Computed values

Formula & Symmetry & System & Theory & Remark & Result \\
\hline
InAlP$_2$:Cd (P-4m2, [Cd] = 6.8×10²⁰ cm⁻³, 6.25% of In sites) & - & ordered alloy supercell, periodic charge-neutral doping, pristine r2SCAN lattice constants, SOC not included & HSE06 on r2SCAN geometries & not checked against measurements & rigid-band E$_V$ − E$_F$ of the undoped host at the same hole density 0.219 eV; DOS at the Fermi level in the rigid-band approximation (undoped host, same hole density) 6.5e+21 per eV per cm³ \\
Zn+Ge co-substituted rocksalt AlN (cation-site fractions: 4.17% Zn, 4.17% Ge) & - & zero pressure, one Al$_{44}$Zn$_2$Ge$_2$N$_{48}$ SQS & DFT (LDA) & not checked against measurements & a lattice parameter 4.029 angstrom \\
single Cs atom on Se-deficient freestanding monolayer InSe, one Se atom removed from the top surface & - & - & HSE06+rVV10 on r2SCAN+rVV10 geometries & not checked against measurements; may not be converged & E$_b$(top→bottom) through the sheet, referenced to the landing site 3.32 eV; penetration barrier from below, relative to the landing site 3.45 eV \\
β-Si3N4(0001) with 6.0 NH2 and 6.0 NH per nm² & - & band of the antisymmetric N-H stretch of weakly hydrogen-bonded NH2 bonded to Si (6 modes per cell) at the reacting site before the step N-H* + HfBr4 → N-HfBr3* + HBr, 1.5 nm² cell & r2SCAN+rVV10 & - & mean bond distance of the stretching bonds 1.011 angstrom; interatomic force constant along the bond axis, from the Cartesian Hessian 41.8 eV/Å²; HB length (H...N) 2.24 angstrom \\
HF-induced splitting of SiF$_3$-OSi(OH)$_3$ (SiO$_2$ model cluster) at its Si–O bond under aqueous conditions & - & plus 4 explicit H2O, etchant conc. 1 M, proceeding associatively & PBE0-D3(BJ)/SMD//B3LYP-D4 & this method missed its lab check & ΔG‡(25 °C, largest rise from reactants or any earlier minimum) 29.7 kJ mol⁻¹; log10 of the Eyring rate constant per bond (s⁻¹) at 25 °C and 1 M etchant 7.6 \\
rhombohedral perovskite LaAlO$_3$ & - & point defect Ce$_\text{Al}$ & DFT (r2SCAN) & - & Bader charge of the Ce atom in charge state +1 2.26 e; Bader charge of the Ce atom in charge state 0 1.99 e \\
a-InGaZnO (In:Ga:Zn = 2:3:1) & - & O atom (bonded to 2 In and 2 Ga; to 3 Ga without the defect; 2.54 Å from the defect) at interstitial H (charge -1; as a hydroxyl; nearest metals Ga at 2.3 Å, Zn at 2.5 Å, In at 2.6 Å, Ga at 3.1 Å and In at 3.1 Å) & DFT (r2SCAN) & such values missed their lab check; a learned potential made the glass; metals trap two of the electrons, and in HSE06 such forms are almost never as stable as charge +1; includes a lasting rearrangement of the glass & electric quadrupole coupling constant C_Q of the O-17 nucleus 2.50 MHz; asymmetry η$_Q$ of the quadrupole coupling tensor 0.72 \\
zinc-blende GaP & F-43m & vacancy of P, net spin 0 μB at charge +3 and 1 μB at charge +2 & hybrid DFT (HSE06) & one charge is never the lowest (negative U) & E(3+/2+) - E$_{VBM}$ 0.26 eV; E$_{CBM}$ - E(3+/2+) 2.00 eV \\
monoclinic ZrO$_2$ & P2$_1$/c, No. 14 & point defect Rh$_\text{Zr}$, charge -2, spin 1/2, about C1 symmetry, nucleus: O with 3 Zr at 2.08 to 2.16 Å, 2.56 Å from the atom with the most spin & DD-PBE0 on HSE06 geometries & this charge is never the stable one & isotropic hyperfine interaction with the oxygen-17 nucleus -36.2 MHz; anisotropic part b of the ¹⁷O hyperfine interaction (A∥ = a$_{iso}$ + 2b) -4.52 MHz; ¹⁷O nuclear quadrupole coupling e²Qq/h -0.66 MHz; Voronoi spin population of the atom 0.037 electrons \\
polar orthorhombic (Pca21) ZrO2 with Ta on 6.25% of the cation sites and N on 3.12% of the anion sites & - & stress-free, one quasi-random Zr30Ta2O62N2 cell, uniform polarization reversal with the polar and spacer layers swapping roles & r2SCAN+rVV10 & not checked against measurements; the band's highest image may be no saddle; another path to the same state is lower & ferroelectric switching barrier 95.4 meV per formula unit \\
gallium zinc oxide (amorphous, 2 Ga per 1 Zn) & - & Ga atom (bonded to 4 O; 2.46 Å from the defect) at interstitial H (charge -1; as a hydroxyl; nearest metals Ga at 2.5 Å, Zn at 2.5 Å, Zn at 2.5 Å, Zn at 2.6 Å and Ga at 2.7 Å) & HSE06 on r2SCAN geometries & such values missed their lab check; a learned potential made the glass; metals trap two of the electrons; includes a lasting rearrangement of the glass; the sign means little, as η is near 1 & ⁷¹Ga quadrupole coupling constant (C_Q) -12.4 MHz \\
reaction in water in which ClO⁻ oxidizes the Si-H bond of Si(GeH$_3$)$_3$-H (a molecular model of SiGe) & - & with 3 extra water molecules treated explicitly, 1 mol L⁻¹ etchant, oxidation via a multistep mechanism & ωB97M-V/SMD//B3LYP-D4 & this method missed its lab check; only the oxidant's O transfer was searched, and its Cl transfer may be much faster & ΔG‡(25 °C, largest rise from reactants or any earlier minimum) 100.2 kJ mol⁻¹; log10 of the Eyring rate constant per bond (s⁻¹) at 25 °C and 1 M etchant -4.8; log10 of the dilute-limit bimolecular TST rate constant per bond in M⁻¹ s⁻¹ at 25 °C -4.8 \\